Simulation summary

unsupported 5-cation-layer HfO$_{2}$ (101) slab cleaved from the tetragonal P42/nmc phase, indexed with a = 3.6 Å, b = 3.6 Å, c = 5.2 Å, clean slab biaxially strained by +3%, symmetry fixed by r2SCAN+rVV10 (remark: not checked against measurements) => E$_{rel}$ of the parent bulk at equal strain (ref. unstrained bulk m-phase, P21/c) 168.6 meV per cation